Calculations on the reaction Sr(dmae)* + F* + Hdmae(g) → Sr(dmae)2* + HF(g) (dmae = 2-dimethylaminoethoxide) at a top Sr atom (originally bonded to 7 F) on SrF2(111) (1.29 nm² cell) with RPBE//r2SCAN+rVV10 (remark: not checked against measurements; crowded by its periodic images) yield a reaction energy of the ligand's uptake of 1.16 eV. Calculations on nitrogen substituting for oxygen together with added hydrogen near the amorphous HfO$_2$/amorphous In$_3$GaZn$_2$O$_8$ interface (2.6 Å into the amorphous In3GaZn2O8 from interface 1) with r2SCAN (remark: one site in one model; not checked against measurements) yield an energy released on binding a free H atom, with the defect in charge state 0 both before and after of 4.45 eV and a binding energy with respect to atomic H (positive = exothermic binding) at E$_F$ = E$_C$ of amorphous In$_3$GaZn$_2$O$_8$ of 3.82 eV. With r2SCAN ΔSCF, we obtain for a Ga atom (neighbours O at 1.81, 1.84, 1.87 and 1.88 Å; nearest metal Zn at 2.68 Å) in amorphous Ga-Zn mixed oxide with a molar Ga-to-Zn ratio of 1:2 (defect-free, quenched sample 6) (remark: not checked against measurements; a learned potential made the glass) a Ga 2p XPS binding energy shift vs. the mean over Ga atoms in the defect-free film of 0.13 eV. Calculations on trigonal lanthanum oxide (La$_2$O$_3$) (P$\bar{3}$m1) (A-type structure, in tension along [2-1-10], other stresses relaxed) with r2SCAN yield a stiffness of the softest long-wavelength acoustic mode at a tensile strain of 5% of 12.7 GPa. Calculations on Ge(111), with one Cl on each top Ge atom, after adsorbing 2.4 O per nm² (1.25 nm² cell) with HSE06//r2SCAN+rVV10 (remark: a rebuilt layer, which a real surface needn't reach; r2SCAN+rVV10 missed its lab check on level shifts) yield a vacuum level offset between the modified and unmodified surfaces (modified minus unmodified), referenced to the bulk-like region of the slab of -0.07 eV. Calculations on a Sb atom (in a molecule with no bond to the surface; bonded to 3 O) of intact adsorbed Sb(OEt)3 on (101) surface of α-cristobalite SiO$_2$ with a single-silanol density of 4.9 nm⁻² (coverage 0.61 per nm²) with HSE06 ΔSCF on r2SCAN+rVV10 geometries (remark: its lab check passed, but had no case like this; its calibration, in a metal, may not carry over; less sure, as electrons probably drifted into a level that the hole pulls down) yield a binding energy E$_b$ of the antimony 3d5/2 level with respect to the vacuum level of the surface without adsorbates (calibrated to one measured line) of 536.07 eV. With PBEsol ΔSCF on r2SCAN geometries, we obtain for the F–B complex (F$_{\mathrm{O}}$–B$_{\mathrm{Mg}}$) in B1 MgO (charge 0, atom: O with 1 B at 1.46 Å and 5 Mg at 2.06 to 2.33 Å, 1.5 Å from the defect) (remark: such values missed their lab check) a ΔBE(O 1s) vs. defect-free bulk of 1.20 eV. With HSE06-D3(BJ)//r2SCAN+rVV10, we obtain for the reaction OH* + aniline → NHPh* + H2O (surface group's replacement) on a-InGaZnO$_4$ at a surface coverage of 6.9 OH/nm² (1.16 nm² cell) (remark: one patch of a glass that a learned potential made; other bonds change too) a computed energy gap of the reacted thin slab including surface states once any gaseous product has left of 1.91 eV, an E$_{HOMO}$ (slab, vs. vacuum, after reaction, any gas product removed) of -5.37 eV and a vacuum-aligned lowest empty level of the slab after reaction and purge of any gaseous product of -3.46 eV. Calculations on an interstitial magnesium impurity in amorphous hydrogenated carbon (a-C:H, 36% H) (Fermi level at mid-gap) with PBEsol on r2SCAN geometries (remark: not checked against measurements; the glass is a bond-switching model; no lower charge was tried) yield a thermodynamically stable charge state of 0.00 e. With rev-vdW-DF2//r2SCAN+rVV10, we obtain for the removal of one surface atom as GeCl4(g) on initially adsorbate-free p(2×2) buckled-dimer Si$_{0.5}$Ge$_{0.5}$(100), bearing 8.2 adsorbed Cl atoms per nm² (1.23 nm² cell) (remark: not checked against measurements; a rebuilt layer, which a real surface needn't reach; an upper bound; one random arrangement of the alloy) a removal energy at the easiest site found, with any ligands taken from the surface of 4.98 eV. Calculations on F_i in a-In-Zn-O (In:Zn = 5:1) (mean over sites) with r2SCAN + transition-state theory (remark: a learned potential made the glass; not checked against measurements; a lower hop is often missed; one hop doesn't show how mobile it is) yield a log10 of the lowest-barrier hop rate per second, charge -1, F moving to another site, at 100 °C of -0.4, a log10 of the lowest-barrier hop rate per second, charge -1, F moving to another site, at 250 °C of 3.4 and a log10 of the lowest-barrier hop rate per second, charge -1, F moving to another site, at 400 °C of 5.5. Calculations on the aqueous cleavage of the Si-F bond of Si(SiH3)3-F (a cluster model of silicon after a halogen's etch) by water (helped by HF) (3 further explicit waters, etchant at 1 mol/L, associative path) with ωB97M-V/C-PCM//B3LYP-D4 (remark: this method missed its lab check) yield a free energy of the product complex with respect to the isolated reactants at 25 °C of 46.5 kJ/mol. With r2SCAN + Landauer transport, we obtain for Cu at the Σ7 (321)[-111] symmetric tilt grain boundary in fcc Ir (substituting for Ir, 3.62 solute atoms per nm²) (remark: this method missed its lab check on pure metals' clean boundaries; may not be converged) a ΔRA relative to the clean boundary of 0.163 fΩ m², a specific resistance of 0.918 fΩ m², a ⟨R⟩, average electron reflection probability of 64.8 % and a Landauer conductance per unit cross-sectional area of 0.7057 ×10¹⁵ S/m². Calculations on the gas-phase ion-pair formation e⁻ + AsH(OiPr)2 → AsH(OiPr)⁻ + OiPr⁺ (rearranged) + e⁻ with r2SCAN-D4//ωB97X-D3(BJ) (remark: not checked against measurements) yield a thermodynamic threshold (T = 0 K) of 7.66 eV. Calculations on a single Sb-for-Al substitution in the surface plane of RuAl(110) with mixed Al/Ru termination with rev-vdW-DF2 yield a vertical offset of Sb above the highest atoms of the clean substrate of 0.38 Å, a displacement Δr of Sb from its nominal lattice site of 0.38 Å, a nearest Sb–Ru separation of 2.66 Å, a nearest Sb–Al separation of 3.08 Å, a Bader charge of the antimony atom of 0.21 e and a largest atomic displacement in the host lattice of 0.07 Å. Calculations on Y-W co-doped m-Hf$_{0.5}$Zr$_{0.5}$O$_2$ (P21/c), 6.25 cat% Y and 3.12 cat% W (stress-free, one quasi-random Zr15Hf14Y2WO64 cell) with HSE06 (remark: not checked against measurements) yield a shortest axis of the pseudocubic unit cell of 5.153 Å, an intermediate-length cell edge in the pseudocubic setting of 5.193 Å and a longest pseudocubic lattice constant of 5.329 Å. Calculations on gaseous Zr(tBu)(OMe)3 (name: (tert-butyl)trimethoxozirconium) with ωB97M-V without VV10//ωB97X-D3(BJ) yield a permanent dipole moment (PDM) of 1.88 D. With HSE06, we obtain for the Ta–Ge complex (Ta$_{\mathrm{Zr}}$–Ge$_{\mathrm{Zr}}$) in monoclinic ZrO$_2$ (charge 0, spin 1/2, about C1 symmetry, nucleus: O with 1 Ge at 1.84 Å and 2 Zr at 2.07 to 2.17 Å, 1.84 Å from the atom with the most spin) (remark: this charge is never the stable one) a ¹⁷O A-tensor eigenvalue of smallest magnitude of -38.8 MHz, an oxygen-17 hyperfine interaction tensor eigenvalue with the middle absolute value of -38.9 MHz, a largest-magnitude principal value of the ¹⁷O hyperfine tensor of -80.0 MHz and an A$_{iso}$^core(¹⁷O) of 10.7 MHz. With G0W0@ωB97X-D3(BJ)//ωB97X-D3(BJ), we obtain for gaseous Rh(MeCp)(C2H4)2 (name: bis(ethylene)(methylcyclopentadienyl)rhodium) (remark: not checked against measurements) a binding energy of occupied level 25, counted from the highest, with levels of like energy grouped of 19.2 eV, a binding energy of occupied level 26, counted from the highest, with levels of like energy grouped of 21.4 eV, a binding energy of occupied level 27, counted from the highest, with levels of like energy grouped of 22.5 eV, a binding energy of occupied level 28, counted from the highest, with levels of like energy grouped of 23.6 eV, a binding energy of occupied level 29, counted from the highest, with levels of like energy grouped of 23.9 eV and a binding energy of occupied level 30, counted from the highest, with levels of like energy grouped of 27.0 eV. With BEEF-vdW on rev-vdW-DF2 geometries, we obtain for an ordered monolayer of the carboxylic acid C12H25NO2 (R-COOH → RCOO* + H*, R = 11-aminoundecyl, H* on a surface anion) on clean anatase TiO$_2$(101) surface (3.45 molecules per nm², 2 per cell) (remark: this kind of calculation missed its lab check; such changes were mostly too negative) a coating-induced vacuum level shift without band bending of -0.99 eV. With binary-encounter-Bethe (BEB) theory on G0W0 levels//ωB97X-D3(BJ), we obtain for gaseous Mo(CO)3(PMe3) (name: tricarbonyl(trimethylphosphine)molybdenum) (remark: not checked against measurements) a σ$_{ion}$ (total, electron impact, 8 eV) of 0.428 Å², a σ$_{ion}$ (total, electron impact, 10 eV) of 1.72 Å², a σ$_{ion}$ (total, electron impact, 12 eV) of 3.15 Å², a σ$_{ion}$ (total, electron impact, 15 eV) of 5.77 Å², a σ$_{ion}$ (total, electron impact, 20 eV) of 12.2 Å² and a σ$_{ion}$ (total, electron impact, 30 eV) of 21.2 Å². With PBEsol ΔSCF on r2SCAN geometries, we obtain for Cd-site Y in zinc blende CdTe (charge +1, atom: Cd with 4 Te at 2.82 to 2.89 Å, 4.7 Å from the defect) (remark: such values missed their lab check, which had only other elements) a ΔBE(Cd 3d) vs. defect-free bulk of 0.28 eV. With HSE06 on r2SCAN geometries, we obtain for an extra Cd atom in porous OSG (SiCOH) with CH3:Si = 2:3 (charge 0, mean over cells) (remark: not checked against measurements; the glass is a bond-switching model) a ΔE‡ for 10 Å migration from the lowest-energy site of 0.04 eV. Calculations on the ledge along [001] on the (110)-oriented surface of cubic Rh (Fm$\bar{3}$m) (unreconstructed, one layer high, from the vicinal (650) surface with terraces 14.7 Å wide, for the Rh atom with 6 neighbours within 3.20 Å) with PBEsol yield a displacement Δz from the ideal bulk site along the outward normal of the vicinal surface of -0.15 Å, an average relative bond-length change Δd/d$_{bulk}$ of -2.6 % and a centroid of the occupied d-projected DOS with respect to E$_F$ of -2.19 eV. Calculations on an extra Ir atom in amorphous SiOₓ with x = 1.5 (charge +1, Fermi level at mid-gap, mean over cells' lowest sites) with DD-PBE0 on r2SCAN geometries (remark: not checked against measurements; the glass is a bond-switching model; the glass settled further in some cells) yield a dissolution energy with respect to a free Ir atom of -4.56 eV. With HSE06, we obtain for Zr substituting for Si near the interface of orthorhombic-phase Hf$_{0.5}$Zr$_{0.5}$O$_2$(100) on amorphous SiO$_2$ (5.9 Å into the amorphous SiO2 from interface 1, at a site bonded to 4 O) (remark: one site in one model) a M$_{tot}$ (spin) for charge state 0 of 0.00 μ_B, a nearest-neighbour distance of the Zr atom (Zr–O), q = 0 of 1.901 Å and an atomic charge of Zr in the intrinsic atomic orbital basis, charge state 0 of 1.75 e. Calculations on polar o-phase HfO$_2$ (Pca2_1) doped with Sr on 3.12% of cation sites, with 1.56% of the O sites vacant for charge compensation and a further 3.12% vacant uncompensated (stress-free, one quasi-random Hf31SrO61 cell) with r2SCAN (remark: not checked against measurements) yield a mean strain-clamped static permittivity, electronic plus ionic of 22.0, a mean optical dielectric constant of 4.99, a low-frequency dielectric constant along [100], the long axis, at constant strain of 19.6, a static dielectric constant along b at fixed strain of 23.3 and a static dielectric constant along the polar c axis at fixed strain of 23.1. With r2SCAN+rVV10, we obtain for the etch step CF4(g) → CF3 (on 1 O) + F (on 1 W) (CF4 breaking its C-F bond) on bare (001) surface of monoclinic WO$_3$ (1.08 nm² cell) (remark: not checked against measurements) a binding energy of the reactant on the surface before reaction (negative if bound) of -0.41 eV and a reaction energy referenced to the separated reactants of -0.64 eV. Calculations on Ga randomly substituted for Al in cubic intermetallic Al$_3$Sc (Pm$\bar{3}$m) (25.0 per 100 lattice sites, or 33% of the Al sites) with PBEsol yield a d$_{min}$(Ga–Ga) of 2.85 Å, a shortest Ga–Sc distance of 2.82 Å, a shortest Ga–Al distance of 2.82 Å, a d$_{min}$(Sc–Sc) of 3.95 Å, a shortest Sc–Al distance of 2.84 Å and a d$_{min}$(Al–Al) of 2.82 Å. With r2SCAN-D4/SMD//B3LYP-D4, we obtain for the scission of the B–O bond in the borosilicate glass model cluster B(OH)$_2$-OSi(OH)$_3$ by aqueous OH⁻ (4 further explicit waters, etchant at 1 mol/L, associative path) (remark: this method missed its lab check) a ΔG‡ at 25 °C (maximum rise in G from the reactants or any prior minimum) of 38.6 kJ/mol and a decadic logarithm of the Eyring–Polanyi rate per bond in s⁻¹ at 25 °C with etchant at 1 mol dm⁻³ of 6.0. With r2SCAN+rVV10, we obtain for a neutral Sc atom on In's site in bare InN(10$\bar{1}$0) (1.61 nm² cell) an average bond length between Sc in the outermost atomic layer and its host neighbors of 2.03 Å, a bond length averaged over all bonds from a second-atomic-layer Sc atom to the host lattice of 2.09 Å, a mean Sc–host bond length with Sc two atomic layers below the topmost layer of 2.10 Å, an average scandium–host bond distance in the fourth atomic layer of 2.10 Å and an average Sc–host bond length for Sc in the sixth atomic layer of 2.10 Å. Calculations on Ba on Hf's site next to W on Hf's site in monoclinic HfO2 (P21/c) (charge -2, spin 1, about C1 symmetry, nucleus: Hf with 7 O at 2.05 to 2.25 Å, 3.46 Å from the atom with the most spin) with HSE06 (remark: hardly checked against measurements for such a metal; the isotropic part lacks core polarization) yield an A$_{iso}$(¹⁷⁷Hf) of 5.22 MHz and a dipolar ¹⁷⁷Hf hyperfine coupling constant T (A∥ = a$_{iso}$ + 2T) of 0.22 MHz.